DFT results

M06-SX run on CaMn2O5 [Pmmn, No. 59], +3% strain along the [001] axis, no transverse cell relaxation finished: net magnetization = 0.00 μ_B/atom
r2SCAN-L run on Ba3Ta2CrO9 [P-3m1, No. 164], uniaxially strained by -2% along [0001] finished: net magnetization = 0.13 μ_B/atom
GGA-PBEsol run on MgVF6 [C2/m, No. 12], (100)-plane biaxial strain: -2% finished: net magnetization = 0.12 μ_B/atom
GGA-PBEsol run on MnCu3Te4 [P-43m, No. 215] finished: net magnetization = 0.27 μ_B/atom
r²SCAN run on NiOF3 [C2/m, No. 12], uniaxially strained by -2.4% along [010] finished: net magnetization = 0.40 μ_B/atom
HSE run on TbMn4Au [F-43m, No. 216] (remark: not the ground state) finished: net magnetization = 3.43 μ_B/atom
GGA-PBEsol run on Li2CoCrO4 [C2/m] finished: net magnetization = 0.00 μ_B/atom
PBEsol+SOC run on Zn2Fe3Ge [R-3m, No. 166], all spins aligned parallel finished: net magnetization = 0.96 μ_B/atom